First-principles data

1. Co3Ni2 in R-3m, rhombohedral: DFT-r2SCAN largest atomic magnetic moment 1.97 μB, volume magnetization μ0M 1.52 T, abs(P(EF)) 70 %, ferromagnetic stabilization energy relative to the lowest competing magnetic order 18 meV per magnetic atom; vs experiment: Ni0.4Co0.6 (alloy, fcc, Fm-3m): saturation magnetisation = 1.4 T
2. ZrMoN2 in P4/mmm, tetragonal: DFT-r2SCAN elastic shear modulus 125 GPa, Young's modulus E 322 GPa
3. TiCrC2 in P6_3/mmc, hexagonal: DFT-PBEsol elastic shear modulus 200 GPa, Young's modulus E 494 GPa
4. MgZn3Te4 in I-42m, tetragonal: DFT-HSE06 Heyd–Scuseria–Ernzerhof (HSE06) bulk modulus B 45 GPa, HSE06 shear modulus G 21 GPa, modulus of elasticity (HSE06) 53 GPa